AuPdLi in P-4m2, (2,2) superlattice | r2SCAN | mass per unit volume 9.555 g/cm3 | ⟨d_NN⟩ 2.755 angstrom | cell length a 5.333 angstrom | cell length c 7.584 angstrom | average distance from Pd to its 6 nearest neighbors 2.651 angstrom | average distance from Au to its 6 nearest neighbors 2.693 angstrom
MnB in I4_1/amd | PBEsol | mass per unit volume 6.818 g/cm3 | ⟨d_NN⟩ 1.964 angstrom | cell length a 2.917 angstrom | cell length c 15.06 angstrom | average distance from Mn to its 7 nearest neighbors 2.147 angstrom; vs measured: MnB (Pnma): density 6.2 g/cm³ (288 K)
KRbEu2O4 in P2/m, 1 + 1 superlattice | PBEsol | mass per unit volume 5.985 g/cm3 | ⟨d_NN⟩ 2.469 angstrom | cell length a 6.126 angstrom | unit-cell parameter b 3.537 angstrom | cell length c 6.631 angstrom | β angle of the conventional unit cell 108.0 °
L11 AgPt | r2SCAN | mass per unit volume 15.65 g/cm3 | ⟨d_NN⟩ 2.792 angstrom | cell length a 2.792 angstrom | cell length c 14.28 angstrom | average distance from Pt to its 12 nearest neighbors 2.833 angstrom
AuAgKFrTe2 in P-3m1, (2,2) superlattice | r2SCAN | mass per unit volume 6.504 g/cm3 | ⟨d_NN⟩ 3.114 angstrom | cell length a 4.776 angstrom | cell length c 21.25 angstrom | average distance from Ag to its 3 nearest neighbors 2.757 angstrom | average distance from Au to its 3 nearest neighbors 2.757 angstrom
Cu6SiGe in Pmm2, (1,1) superlattice | r2SCAN | mass per unit volume 8.318 g/cm3 | ⟨d_NN⟩ 2.531 angstrom | cell length a 4.126 angstrom | unit-cell parameter b 5.207 angstrom | cell length c 4.479 angstrom | average distance from Ge to its 12 nearest neighbors 2.584 angstrom
In6ZrHf in I4mm, (1,1) superlattice | r2SCAN | mass per unit volume 8.978 g/cm3 | ⟨d_NN⟩ 3.054 angstrom | cell length a 4.318 angstrom | cell length c 19.02 angstrom | average distance from Zr to its 12 nearest neighbors 3.167 angstrom | average distance from Hf to its 12 nearest neighbors 3.152 angstrom
AlRuFeP in Pmm2, (1,1) superlattice | PBEsol | mass per unit volume 6.970 g/cm3 | ⟨d_NN⟩ 2.319 angstrom | cell length a 2.868 angstrom | unit-cell parameter b 5.003 angstrom | cell length c 7.135 angstrom | average distance from P to its 8 nearest neighbors 2.358 angstrom